{"compound": "P on Si's site with added H near the interface of HfO2/SiO2 on Si0.75Ge0.25(001) strained to Si", "system": "3.1 Å into the Si0.75Ge0.25 from interface 1, the upper (001) face of Si0.75Ge0.25 against SiO2", "method": "HSE06", "remark": "one site in one model; one charge is only metastable; the passivant doesn't stay bonded at the defect; this method missed its lab check", "Fermi level position above the Si0.75Ge0.25 VBM where the stable charge state changes between +2 and 0 [eV]": -0.15}
{"compound": "interstitial H at the interface between SiO2 and Si0.75Ge0.25(110) strained to the Si lattice", "system": "0.6 Å into the Si0.75Ge0.25 from interface 2, bonded to 1 O at charge +1, bonded to 1 Si at charge -1", "method": "r2SCAN", "remark": "one site in one model; a metastable level in HSE06; the same calculation in HSE06 missed its lab check", "Fermi level position above the Si0.75Ge0.25 VBM where the stable charge state changes between 0 and -1 [eV]": 0.07}
{"compound": "H interstitial at the interface of coherently strained Si0.75Ge0.25 on Si(001)", "system": "4.1 Å into the Si from interface 1, bonded to 2 Si at charge +1, bonded to 1 Si at charge -1", "method": "TASK", "remark": "one site in one model; a metastable level in HSE06; the same calculation in HSE06 missed its lab check", "Fermi level position above the Si0.75Ge0.25 VBM where the stable charge state changes between 0 and -1 [eV]": 0.33}